DFT results

* Ti3Mo2 (R-3m), +1% biaxial strain in the (0001) plane: EAM (force field) total energy per atom referenced to zero strain 3.182 meV/atom, average in-plane normal stress (+ tensile, − compressive) 3.023 GPa
* monoclinic barium silver titanium fluoride BaAg2TiF8 (P2/m, monoclinic), under biaxial strain of +1.5% in the (100) plane, other dimensions fixed: r²SCAN wavenumber of the lowest-lying optical phonon at the Brillouin zone centre (negative if imaginary) 39.67 1/cm, mean high-frequency relative permittivity 2.692, long-wavelength index of refraction (isotropic average) 1.641
* LaFeSb2 (P4/nmm): r²SCAN (remark: not the ground state; doubtful) electronic DOS in a window of about ±0.2 eV centered on the Fermi energy 0.668 states/eV per atom
* tetragonal intermetallic HfIr2Ga (I4/mmm, tetragonal), (001)-plane biaxial strain: -2.4%: HSE03+SOC electronic DOS in a window of about ±0.2 eV centered on the Fermi energy 0.239 states/eV per atom, average band velocity magnitude at E_F 8.827 10⁵ m/s, total energy per atom referenced to zero strain 19.67 meV/atom, average in-plane normal stress (+ tensile, − compressive) -8.525 GPa
* hexagonal lutetium copper oxide LuCuO2 (P6_3/mmc, hexagonal): GGA-PBEsol average electron effective mass 0.65 m_e
* monoclinic ZnSc2SeS3 (Cm, monoclinic): GGA-PBEsol (remark: without LO-TO splitting) top zone-centre optical mode 350 1/cm
* trigonal ScHf3C2S2 (P3m1, trigonal): BEEF-vdW volume per atom 15 A^3/atom
* Tb2O2S (P-3m1): r²SCAN calculated E_gap 0.0 eV
* cubic ordered Rb0.5K0.5Cl (Fm-3m, cubic): revPBE0 calculated E_gap 6.9 eV
* tetragonal zirconium telluride ZrTe (P4/nmm, tetragonal), (001)-plane biaxial strain: +2.4%: r²SCAN+D3(BJ) (remark: without LO-TO splitting) top zone-centre optical mode 194 1/cm
* trigonal indium phosphide In3P2 (P-3m1, trigonal): HSE03 (remark: doubtful) electronic DOS in a window of about ±0.2 eV centered on the Fermi energy 0.303 states/eV per atom
* SrPd5 (P6/mmm): HSE heat of formation -0.4 eV atom⁻¹